{"compound": "triclinic C₁₂H₁₀N₂O₅", "space_group": "P1̄, triclinic", "method": "r2SCAN+rVV10 shifted to the HSE06 gap", "refractive index at 589 nm for light polarized at 25° to b": 1.58, "refractive index at 589 nm for light polarized at 23° to a": 1.94, "refractive index (589 nm, 34° from c)": 2.25}
{"compound": "orthorhombic In₃Sn₂Bi₂", "space_group": "Immm, orthorhombic", "method": "r2SCAN+rVV10", "lightness in the CIE L*a*b* color space": 90, "CIE a*": 0.00, "b* coordinate in CIELAB colour space": -3, "CIELAB chroma C*": 3}